DFT results

## AlSi5B23 (P1)
r2SCAN+rVV10 results
volume per atom: 10 Å^3/atom

## Ir2Zn3Sn5 (P4/mmm)
r²SCAN results
volume per atom: 20 Å^3/atom

## RuOs2O6(210) (Pnnm)
r²SCAN results
surface formation energy: 1.7 J/m²

## Mg2RhPt (Fm-3m)
r²SCAN results
magnetic moment: 0.0 Bohr magnetons per atom

## NiAs-type MnO
r2SCAN+rVV10 results
bulk elastic modulus: 163 GPa
expt.: MnO (manganosite, Fm-3m): bulk modulus = 149 GPa (single crystal, 298 K, adiabatic)

## Ti(CO3)2 (P2_1/c)
r2SCAN+rVV10 results
formation energy per atom: -2.0 eV atom⁻¹

## Heusler Ru2MnGa
r²SCAN results
bulk elastic modulus: 226 GPa

## Rb4LiInSn3 (Cc)
r²SCAN results
volume per atom: 41 Å^3/atom

## YCoSi2 (Cmcm), (131) surface, no spin
r²SCAN results
vacuum work function: 4.0 eV

## epsilon-TaN(11-20) (P-62m)
r²SCAN results
surface formation energy: 2.9 J/m²

## FeTe (P6_3/mmc), double counting: fixed, bands: pbesol, kelvin: 600
PBEsol+DMFT at 600 K with a fixed double counting, paramagnetic results
band gap of the paramagnetic state from DMFT: 0.0 eV
maximum persistent local magnetic moment along one axis in the paramagnetic state (DMFT): 2.34 μB
maximum instantaneous local moment along a single axis (DMFT): 2.62 μB

## perovskite SmTaON2(100)
r2SCAN+rVV10 results
surface formation energy: 1.9 J/m²

## Nb2Mn3Si(10-13) (P6_3/mmc)
r²SCAN results
surface formation energy: 2.5 J/m²

## ZnGaAlSe4(100) (I-4)
r2SCAN+rVV10 results
surface formation energy: 0.7 J/m²

## SiI3 (R-3)
HSE06 results
theoretical band-gap energy: 3.9 eV

## InGa3Te8Cl12 (R32)
r2SCAN+rVV10 results
theoretical band-gap energy: 1.5 eV